First-principles data

With learned potential, on a structure that it relaxed and DFT didn't, we obtain for a (10-11)-oriented surface of ReCo3Si4 (R3, No. 146) a MLIP adsorption energy of C (MLIP-relaxed structure, no DFT relaxation) of 2.29 eV, a MLIP adsorption energy of O (MLIP-relaxed structure, no DFT relaxation) of -0.64 eV and an E_ads(C) − E_ads(O) from an MLIP (MLIP-relaxed structure, no DFT relaxation) of 2.92 eV.
With learned potential, on a structure that it relaxed and DFT didn't, we obtain for a (110)-oriented surface of RhPdAl2 (Fm-3m, No. 225) a MLIP adsorption energy of C (MLIP-relaxed structure, no DFT relaxation) of 3.19 eV, a MLIP adsorption energy of CH3 at the MLIP-relaxed geometry, without DFT relaxation of 0.89 eV and an E_ads(C) − E_ads(CH3) (ML potential energies and geometry, not DFT-relaxed) of 2.30 eV.
Calculations on a (001)-oriented surface of Ho2NiAu2Sb2 (P-4m2, No. 115) with learned potential, on a structure that it relaxed and DFT didn't yield a MLIP adsorption energy of C (MLIP-relaxed structure, no DFT relaxation) of 3.24 eV, a MLIP adsorption energy of CH3 at the MLIP-relaxed geometry, without DFT relaxation of 0.72 eV and an E_ads(C) − E_ads(CH3) (ML potential energies and geometry, not DFT-relaxed) of 2.51 eV.
With learned potential, on a structure that it relaxed and DFT didn't, we obtain for a (11-1)-oriented surface of IrSi2 (C2/m, No. 12) a MLIP adsorption energy of C (MLIP-relaxed structure, no DFT relaxation) of 3.69 eV, a MLIP adsorption energy of CH3 at the MLIP-relaxed geometry, without DFT relaxation of -0.02 eV and an E_ads(C) − E_ads(CH3) (ML potential energies and geometry, not DFT-relaxed) of 3.71 eV.
With learned potential, on a structure that it relaxed and DFT didn't, we obtain for a (10-10)-oriented surface of PdPtSb2 (P-3m1, No. 164) a MLIP adsorption energy of C (MLIP-relaxed structure, no DFT relaxation) of 4.34 eV, a MLIP adsorption energy of CH3 at the MLIP-relaxed geometry, without DFT relaxation of 0.78 eV and an E_ads(C) − E_ads(CH3) (ML potential energies and geometry, not DFT-relaxed) of 3.55 eV.
With learned potential, on a structure that it relaxed and DFT didn't, we obtain for a (110)-oriented surface of Rh3Ga3Ge4 (Im-3m, No. 229) a MLIP adsorption energy of C (MLIP-relaxed structure, no DFT relaxation) of 2.92 eV, a MLIP adsorption energy of CH3 at the MLIP-relaxed geometry, without DFT relaxation of 0.46 eV and an E_ads(C) − E_ads(CH3) (ML potential energies and geometry, not DFT-relaxed) of 2.46 eV.
With learned potential, on a structure that it relaxed and DFT didn't, we obtain for a (010)-oriented surface of YRhSn2 (Cmcm, No. 63) a MLIP adsorption energy of C (MLIP-relaxed structure, no DFT relaxation) of 3.22 eV, a MLIP adsorption energy of CH3 at the MLIP-relaxed geometry, without DFT relaxation of 1.29 eV and an E_ads(C) − E_ads(CH3) (ML potential energies and geometry, not DFT-relaxed) of 1.92 eV.
Calculations on a (111)-oriented surface of HfPd3 (Pm-3m, No. 221) with learned potential, on a structure that it relaxed and DFT didn't yield a MLIP adsorption energy of C (MLIP-relaxed structure, no DFT relaxation) of 3.81 eV, a MLIP adsorption energy of CH3 at the MLIP-relaxed geometry, without DFT relaxation of 0.47 eV and an E_ads(C) − E_ads(CH3) (ML potential energies and geometry, not DFT-relaxed) of 3.34 eV.
Calculations on a (111)-oriented surface of IrAlSi (F-43m, No. 216) with learned potential, on a structure that it relaxed and DFT didn't yield a MLIP adsorption energy of C (MLIP-relaxed structure, no DFT relaxation) of 2.73 eV, a MLIP adsorption energy of CH3 at the MLIP-relaxed geometry, without DFT relaxation of 0.08 eV and an E_ads(C) − E_ads(CH3) (ML potential energies and geometry, not DFT-relaxed) of 2.65 eV.
With learned potential, on a structure that it relaxed and DFT didn't, we obtain for a (001)-oriented surface of Ir3Au2B2 (P-4m2, No. 115) a MLIP adsorption energy of C (MLIP-relaxed structure, no DFT relaxation) of 3.81 eV, a MLIP adsorption energy of CH3 at the MLIP-relaxed geometry, without DFT relaxation of 1.06 eV and an E_ads(C) − E_ads(CH3) (ML potential energies and geometry, not DFT-relaxed) of 2.75 eV.